* O-substituted TiN(100) (11.2 O per nm² on N sites), initially bare, recoil ejection of TiO from the surface, kick along the outward normal to the group TiO as a whole with ligands that it shared with its neighbours, which has 4 Ti-O and 3 O-Ti bonds to the surface and whose Ti lies 0.88 Å below the highest atom, 0.71 nm² cell at 0 K, one trajectory after a recoil of 7.328 eV, the departing fragment being the kicked atoms with any ligands that hung on them, less any that have broken away: r²SCAN molecular dynamics kinetic energy of the leaving fragment in the normal direction, t = 12.82 fs 5.85 eV, kinetic energy of the leaving fragment in the normal direction, t = 25.28 fs 4.07 eV, kinetic energy of the leaving fragment in the normal direction, t = 41.71 fs 2.36 eV, kinetic energy of the leaving fragment in the normal direction, t = 63.97 fs 0.81 eV, kinetic energy of the leaving fragment in the normal direction, t = 111.15 fs 0.48 eV, kinetic energy of the leaving fragment in the normal direction, t = 167.29 fs 0.10 eV